{"formula": "α-cristobalite SiO2(101) slab bearing 4.9 single silanols (≡Si-OH) per square nanometer of surface", "case": "band of the bend of OH bonded to Si (mixed with the Si-O stretch of OH bonded to Si; motion of the slab's own bonds; one mode per cell) at the reacting site before the step O-SiMe3* + SiH2Cl2 → O-SiH2Cl* + SiMe3Cl (earlier: SiMe3(NMe2) binds at O-H and loses NMe2 as HNMe2), lateral cell size 1.6 nm²", "xc": "rev-vdW-DF2", "remark": "such values missed their lab check in r2SCAN+rVV10", "harmonic wavenumber [cm-1]": 974}